| Formula | Space group | Functional | Result |
|---|---|---|---|
| orthorhombic ordered BiTe0.5S2.5 | Pmmn | r²SCAN+rVV10 | energy of exfoliation 32.2 meV/Å^2; exfoliation energy without dispersion correction 17.75 meV/Å^2 |
| NiVTe2 | Pmna | r²SCAN+rVV10 | energy of exfoliation 22.38 meV/Å^2 |
| monoclinic ordered Ta0.5Nb0.5S2 | Pm | r²SCAN+D4 | energy of exfoliation 17.4 meV/Å^2; exfoliation energy without dispersion correction 4.79 meV/Å^2 |
| rhombohedral Sb2Te2S | R-3m | r²SCAN+rVV10 | energy of exfoliation 19.7 meV/Å^2 |
| rhombohedral ZnSb2Te4 | R-3m | r²SCAN+D4 | energy of exfoliation 16.4 meV/Å^2 |
| orthorhombic NbSe5 | Cmcm | r²SCAN+D4 | energy of exfoliation 14.4 meV/Å^2; exfoliation energy without dispersion correction 3.83 meV/Å^2 |
| monoclinic Co2ReTe4 | C2/m | r²SCAN+rVV10 | energy of exfoliation 23.4 meV/Å^2 |
| monoclinic NpSe3 | P2_1/m | r²SCAN+rVV10 | energy of exfoliation 18.6 meV/Å^2 |
| monoclinic TaS5 | P2_1/m | r²SCAN+rVV10 | energy of exfoliation 18.0 meV/Å^2; exfoliation energy without dispersion correction 4.28 meV/Å^2 |
| trigonal Er2AsBr2 | P-3m1 | r²SCAN+rVV10 | energy of exfoliation 14.32 meV/Å^2 |
| BiSbOS2 | P4/nmm | r²SCAN+D4 | energy of exfoliation 27.6 meV/Å^2; exfoliation energy without dispersion correction 13.3 meV/Å^2 |
| trigonal SnTe2 | P-3m1 | r²SCAN+rVV10 | energy of exfoliation 18.9 meV/Å^2; exfoliation energy without dispersion correction 4.64 meV/Å^2 |
| trigonal CuTa2S4 | P3m1 | r²SCAN+D4 | energy of exfoliation 19.71 meV/Å^2 |
| monoclinic As2SeS2 | P2_1/c | r²SCAN+D4 | energy of exfoliation 17.0 meV/Å^2 |
| orthorhombic TaPtTe5 | Cmcm | r²SCAN+D4 | energy of exfoliation 17.39 meV/Å^2 |
| rhombohedral Ba2PtCu | R3m | rev-vdW-DF2 | energy of exfoliation 29.8 meV/Å^2 |
| rhombohedral Ge2Te3 | R-3m | r²SCAN+rVV10 | energy of exfoliation 24.4 meV/Å^2; exfoliation energy without dispersion correction 6.16 meV/Å^2 |
| ScSiI | P-3m1 | r²SCAN+rVV10 | energy of exfoliation 16.04 meV/Å^2 |
| trigonal In2VTe4 | P-3m1 | r²SCAN+rVV10 | energy of exfoliation 15.47 meV/Å^2 |
| monoclinic HgAs2 | C2/m | r²SCAN+D4 | energy of exfoliation 28.0 meV/Å^2 |
| triclinic CaSb2F12 | P-1 | r²SCAN+D3 | energy of exfoliation 14.4 meV/Å^2 |
| MnGe2Se4 | R-3m | r²SCAN+rVV10 | energy of exfoliation 21.16 meV/Å^2 |
| GdI3 | C2/m | r²SCAN+rVV10 | energy of exfoliation 11.2 meV/Å^2 |
| trigonal Sb2Te3 | P-3m1 | r²SCAN+rVV10 | energy of exfoliation 20.5 meV/Å^2; exfoliation energy without dispersion correction 4.84 meV/Å^2 |
| orthorhombic PrBeN | Cmcm | r²SCAN+rVV10 | energy of exfoliation 277.19 meV/Å^2 |
| orthorhombic ZrS5 | Cmcm | r²SCAN+D4 | energy of exfoliation 14.2 meV/Å^2; exfoliation energy without dispersion correction 4.16 meV/Å^2 |
| orthorhombic Si2Te | Cmcm | r²SCAN+U+rVV10 | energy of exfoliation 20.3 meV/Å^2; exfoliation energy without dispersion correction 5.64 meV/Å^2 |
| orthorhombic Pd2S3 | Pmmn | vdW-DF-cx | energy of exfoliation 19.8 meV/Å^2; ionisation energy of a free-standing layer 4.95 eV; isolated-layer net areal moment density m/A 0 μB per nm²; calculated ΔE (lowest direct gap − fundamental gap, free-standing 1L) 0.35 eV; calculated ΔEg (free-standing 1L − bulk) 0.30 eV |
| monoclinic TiGeTe4 | P2/m | r²SCAN+D4 | energy of exfoliation 16.9 meV/Å^2 |
| As2Te2Se | R-3m | optB86b-vdW | energy of exfoliation 24.8 meV/Å^2; ionisation energy of a free-standing layer 5.037 eV; isolated-layer net areal moment density m/A 0 μB per nm²; calculated ΔE (lowest direct gap − fundamental gap, free-standing 1L) 0.14 eV; calculated ΔEg (free-standing 1L − bulk) 0.42 eV |
| monoclinic Ge3As2P | C2/m | r²SCAN+rVV10 | energy of exfoliation 19.0 meV/Å^2 |
| rhombohedral In3Te4 | R-3m | r²SCAN+rVV10 | energy of exfoliation 18.3 meV/Å^2; exfoliation energy without dispersion correction 3.96 meV/Å^2 |